Calculated properties

The aluminum–vacancy pair (AlC–VC) in diamond (C) (charge -2, spin 1/2, about C2h symmetry, nucleus: C with 3 C at 1.51 to 1.53 Å and 1 Al at 2.00 Å, 2.72 Å from the atom with the most spin, mean of 2 alike) was studied in HSE06 hybrid DFT, where its A(¹³C) principal value (smallest in magnitude) equals -5.08 MHz, its middle principal component of the carbon-13 HFC tensor (ordered by magnitude) equals -5.12 MHz, its principal ¹³C hyperfine coupling constant of largest magnitude equals -5.40 MHz and its core spin-polarisation contribution to the ¹³C Fermi contact term equals 0.06 MHz.
A gold substitutional on silicon (AuSi) in β-SiC (3C polytype, charge +2, spin 1/2, about C3v symmetry, nucleus: C with 4 Si at 1.87 to 1.89 Å, 2.93 Å from the atom with the most spin, mean of 3 alike) was studied in HSE06 hybrid DFT, where its A(¹³C) principal value (smallest in magnitude) equals 6.68 MHz, its middle principal component of the carbon-13 HFC tensor (ordered by magnitude) equals 6.81 MHz, its principal ¹³C hyperfine coupling constant of largest magnitude equals 19.2 MHz and its core spin-polarisation contribution to the ¹³C Fermi contact term equals -4.40 MHz.